ordered Sn₀.₅Ge₀.₅S₂ (space group I4̄), superlattice period 1 + 1 by r2SCAN → E_form -0.42 eV atom⁻¹